Formula  Space group  Case  Method  Remark  Result
Sn2S3Te  Pmc21  sheet, 1 layer  PBEsol+D3(BJ)  doubtful  workfunction 5.66 eV
RuCr8  I4/mmm, No. 139  neutral V_Cr (8-fold site), 27-atom cell, Ru-rich growth conditions  hybrid DFT (HSE06)  doubtful: it includes the strain energy of another functional's geometry  formation energy E_f 3.36 eV
MnPdLaGe2  I-4m2, No. 119  (100) facet, film thickness 8.5 Å  HISS  doubtful: it includes the strain energy of another functional's geometry  γ_surf 1.58 J m⁻²
CuPtBa  P-6m2, No. 187  Ni_Pt, 1 out of 8  DFT (r2SCAN)  -  DOS near EF (about ±0.4 eV) 0.433 states/eV per atom
Cu4Zn3  R-3  Al substituting for Zn, 8.33% Al  DFT (LDA)  -  DOS near EF (about ±0.4 eV) 0.253 states/eV per atom
PtCaP  P-3m1, No. 164  -  TM  doubtful  DOS near EF (about ±0.4 eV) 0.512 states/eV per atom
Zn5HgSe3Te3  P3m1, No. 156  neutral V_Se (site 3 of 3), relative to the pure elements, supercell of 36 atoms  DFT (PBEsol)  -  formation energy E_f 1.74 eV
HfGa2Cd3O8  P1, No. 1  Al_Cd (site 3 of 3), 1 out of 6  DFT (PBEsol)  doubtful: it relaxed to a cell whose proportions differ from the given one's by over 8%  substitution energy -4.21 eV